1. Na substituting for Pb at the head-to-tail 90° (101) domain wall in tetragonal PbTiO₃, one defect per 89 Å² of domain wall, in charge state -1, at reduced coordinates (0, 0, 0) of the nonpolar parent cell: LDA on r²SCAN+rVV10 geometries (remark: not checked against measurements; the periodic cell distorts the wall's potential step; uncorrected for its images' field, which can attract the wall) binding energy of the defect to the domain wall, positive for attraction 0.043 eV, absolute value of the defect energy difference between the two domains 0.002 eV
2. gas-phase protolysis MoOCl4 + CH3CH(CH3)OH → MoO(CH3CH(CH3)O)Cl3 + HCl: ωB97M-V//ωB97X-D3(BJ) (remark: this method missed its lab check on transition metals' reaction enthalpies) ΔHr(T = 298 K) -47.3 kJ mol⁻¹, ΔrG(100 °C, 1 bar) -36.6 kJ mol⁻¹, ΔrG(200 °C, 1 bar) -33.1 kJ mol⁻¹, ΔrG(300 °C, 1 bar) -29.7 kJ mol⁻¹, ΔrG(400 °C, 1 bar) -26.3 kJ mol⁻¹
3. one W atom on free-standing pristine monolayer 1H-WSe2, at 2% biaxial tension: RPBE on r²SCAN+rVV10 geometries (remark: not checked against measurements; the top is a crossing of two electronic states; a trap on the path costs more to leave; assumes that the spin changes freely) out-of-plane migration barrier through the layer from the landing site 0.27 eV
4. amorphous InGaZnO4 of low density (5.53 g/cm³), O atom (neighbours Zn at 1.83 Å (which has 3 O), Ga at 1.84 Å (4 O), In at 2.15 Å (6 O); 3.07 Å from the defect) at an O vacancy (charge +2; the missing O was bonded to 1 Ga and 3 Zn; nearest metals Ga at 2.3 Å, Zn at 2.6 Å, Zn at 3.1 Å, Zn at 3.5 Å and Ga at 3.6 Å): DFT-r2SCAN (remark: not checked against measurements; a learned potential made the glass; without the cell's charged background, about 0.2 eV higher per unit of positive charge; with the core hole its sign may differ) initial-state contribution to the O 1s binding energy shift from the average over O atoms in the defect-free film -0.15 eV, defect-induced initial-state shift in the O 1s binding energy of the same atom -0.91 eV
5. C-doped (10-12)[1-210] symmetric tilt GB in hcp Ru, 0.69 nm² per solute atom: DFT-PBEsol (remark: only its sign in r2SCAN was checked against measurements) Rice-Wang change in work of separation per solute atom, solute at its most stable site on either fracture surface (negative if embrittling) -1.04 eV
6. the gas-phase reaction HfCp2Cl2 + HF → HfCpFCl2 + CpH: ωB97M-V//PBE0-D3(BJ) (remark: not checked against measurements) 298 K reaction enthalpy -29.8 kJ mol⁻¹, Gibbs free energy change of the reaction at 298 K and 1 bar -46 kJ mol⁻¹, Gibbs free energy change of the reaction at 500 K and 1 bar -56 kJ mol⁻¹, Gibbs free energy change of the reaction at 700 K and 1 bar -66 kJ mol⁻¹
7. monoclinic hafnium dioxide (space group No. 14), In_Hf-V_O pair, net charge +2, electron spin 1/2, host O site with 3 bonds to Hf averaging 2.08 Å, symmetry close to C1: r²SCAN on HSE06 geometries total net spin on hafnium atoms -0.03 electrons, total net spin on indium atoms -0.01 electrons, total net spin on oxygen atoms 1.04 electrons
8. a-Si:H (10% H, H₁₂Si₁₀₈ cell), reaction Si-H + HF → Si-F + H2 of one molecule with one Si-H bond, at one 1.5 Å bond picked for a low product, with the attacked Si bonded to 1 H and 3 Si, and the leaving H to 1 Si: r²SCAN+rVV10 (remark: this method missed its lab check on reaction energies; a learned potential made the glass; some cells of the glass have a lower form) reaction energy E_rxn (w.r.t. the isolated molecule and bare glass, by-product outgassed, negative if downhill) -1.16 eV
9. Hf₀.₅Zr₀.₅O₂:Al (Pca2₁, 6.25% cation-site substitution, 1.56% of O sites vacant for charge balance), (001) film, εxx = εyy = -1%, single SQS cell (Hf₁₅Zr₁₅Al₂O₆₃): r²SCAN+rVV10 (remark: not checked against measurements) a-axis lattice constant 5.188 Å, lattice constant b 4.969 Å, c-axis lattice parameter 5.081 Å
10. an adlayer of C2H4 on Rh(111), 1.01 nm² cell: optB88-vdW//rev-vdW-DF2 ΔE_ads per adsorbate (mean, 1.0 nm^-2, negative = exothermic) -1.23 eV, ΔE_ads per adsorbate (mean, 2.0 nm^-2, negative = exothermic) -1.21 eV, ΔE_ads per adsorbate (mean, 3.0 nm^-2, negative = exothermic) -1.18 eV, ΔE_ads per adsorbate (mean, 4.0 nm^-2, negative = exothermic) -1.17 eV, ΔE_ads per adsorbate (mean, 5.0 nm^-2, negative = exothermic) -1.11 eV, ΔE_ads per adsorbate (mean, 6.0 nm^-2, negative = exothermic) -0.95 eV
11. the reaction HCN* → CH* + N* on Hf/N-terminated HfN(100): harmonic transition-state theory on rev-vdW-DF2 (remark: this method missed its lab check on barriers; the program warned about an electronic state; a much lower path may exist) log10(k1/s⁻¹), forward step, T = 200 °C -13.7, log10(k1/s⁻¹), forward step, T = 300 °C -9.1, log10(k1/s⁻¹), forward step, T = 400 °C -5.9, base-10 logarithm of the per-site reverse rate constant in s⁻¹ at 300 °C and unit coverages 7.8, log10 of the reactive sticking coefficient at 300 °C -10.2
12. the asymmetric 61.9° grain boundary (1 -5 5)/(-7 -1 1) (Σ17) in CsCl-type NiAl: DFT-r2SCAN interfacial excess volume per unit area 0.40 Å, minimum Al-Al internuclear distance 2.66 Å, d_min(Al-Ni) 2.29 Å, minimum Ni-Ni internuclear distance 2.32 Å
13. [Zn(H₂O)₆]²⁺ + H₂PO₄⁻ = [Zn(H₂PO₄)(H₂O)₅]⁺ + H₂O (aqueous), ligand, in any protonation state: phosphate: ωB97M-V/SMD//B3LYP-D4 with 12 explicit outer waters plus a DLPNO-CCSD(T) correction found without them (remark: the same calculation in ωB97M-V/SMD missed its lab check; the method's mean absolute error on like measurements is 2.3 log units) binding constant expressed as log10 K at 25 °C 0.9
14. Cu(100) with 1/4 ML of substitutional Zn in the topmost layer: DFT-PBEsol (remark: the added element's arrangement is assumed) E_vac − EF 4.55 eV
15. amorphous SiO2 on rutile SnO2(101), O atom (bonded to 2 Si at 1.59 to 1.60 Å with an angle of 142°; 5.5 Å into the amorphous SiO2 from the interface) in a stack: PBEsol ΔSCF on HSE06 geometries (remark: atoms' shifts narrowly missed their lab check; one small model of the interface; includes this model's interface dipole) core-level O 1s binding-energy shift (relative to the mean line inside the rutile SnO2) 1.00 eV, initial-state part of the O 1s shift (relative to the mean line inside the rutile SnO2) -0.88 eV, final-state (screening) part of the O 1s shift (relative to the mean line inside the rutile SnO2) 1.88 eV
16. zinc blende Si₀.₅Ge₀.₅, Hᵢ defect, alloy with ordered site occupancy, spin-only moment 1 μ_B at charge state 0, 0 μ_B at charge state -1: DFT-HSE06 (remark: one charge is never the lowest (negative U); from an extrapolated curve; such barriers missed their lab check, and real ones can be far lower) ΔEb for electron capture, q = 0 (classical, from potential energy curves along the configuration coordinate) 1.56 eV, Eb,p (classical, CC diagram, q = -1 before capture) 0.02 eV
17. CHClI⁻ formation by electron attachment to gas-phase CHClI₂ with loss of a neutral iodine atom: ωB97M-V//ωB97X-D3(BJ) (remark: not checked against measurements) thermochemical threshold at 0 K 0.16 eV
18. amorphous InGaZnO₄ with an amorphous SiO₂ overlayer, O atom (bonded to 1 Si at 1.67 Å and 2 In at 2.09 to 2.19 Å; 2.9 Å from the defect's centre; 1.2 Å into the amorphous InGaZnO4 from the interface) at an O vacancy with added F (charge +1; 1.3 Å into the amorphous InGaZnO4 from the interface) in a stack: r²SCAN ΔSCF on HSE06 geometries (remark: atoms' shifts narrowly missed their lab check; one small model of the interface; includes a wider rearrangement of the stack) O 1s BE shift vs. the same atom without the defect 0.88 eV
19. SiOCH-capped fcc Cu(111) with a thin, melt-quenched cap, layer with 62 atoms nm⁻², mean of 2 structures, cell cross-section 89 Å²: LAK + Boltzmann transport (remark: the same calculation in r2SCAN missed its lab check; a learned potential made the layer) diffuse scattering fraction 1 - p (0 for specular scattering) 0.985, (ρ − ρ_bulk)·d per surface of a thick film 11.57 μΩ cm nm
20. bare Mo(110) surface, reaction GaMe3 → C3H8Ga* + H* (by C-H scission; GaMe3 = trimethylgallium) at a full inhibitor layer of (dimethylamino)trimethylsilane (bound by SiMe3(NMe2) → SiC5H14N* + ½ H2; 2.0 per nm²), 1.54 nm² surface unit cell, gas-phase pressure of 10 Pa: transition-state theory on optB88-vdW//r²SCAN+rVV10 (remark: not checked against measurements; from a constrained structure, not a true saddle; other bonds change too; the inhibitors move aside, over an unknown barrier; the top may be a constrained point on the way into the layer; with estimated vibrations) log10(k/s⁻¹) from the adsorbed state at 250 °C 3.5
21. an isolated pair of neutral K and Os atoms, lowest electronic state found, head-on collision, by centre-of-mass energy: scalar-relativistic PBE0 (remark: not checked against measurements; lacks spin-orbit coupling, which matters here) minimum interatomic separation R_min in a collision at 1 eV 2.036 Å, minimum interatomic separation R_min in a collision at 3 eV 1.837 Å, minimum interatomic separation R_min in a collision at 10 eV 1.582 Å, minimum interatomic separation R_min in a collision at 30 eV 1.347 Å, minimum interatomic separation R_min in a collision at 100 eV 1.074 Å
22. pristine W(110), ordered monolayer of the thiol C11H24OS (R-SH → RS* + ½ H2, R = 11-hydroxyundecyl), Γ = 3.54 molecules nm⁻², 1/cell: optB88-vdW on rev-vdW-DF2 geometries (remark: not checked against measurements) grafting energy per molecule from the vapour onto the ungrafted surface (favourable when negative) -3.69 eV
23. F/diamond(100), coverage 7.9 F nm⁻², adsorbed on the clean 2×1 reconstruction with symmetric dimers, reaction HF(g) → F(surface) + 1/2 H2(g), 1.01 nm² slab cell: r²SCAN+rVV10 (remark: this method missed its lab check on metals; r2SCAN+rVV10's magnetism here may be an artefact) integral reaction energy at this coverage, averaged from zero coverage -1.16 eV
24. dicobalt hexacarbonyl tert-butylacetylene adsorbed on bare AlN(10-10), undissociated, 0.59 molecules/nm²: r²SCAN+rVV10 (remark: at best metastable, as a reacted form is lower in r2SCAN+rVV10) deformation energy of the substrate 2.80 eV, deformation energy of the adsorbate 3.53 eV, interaction energy of the strained adsorbate and surface in the distortion/interaction analysis -11.85 eV, non-local dispersion part of the adsorption energy -1.01 eV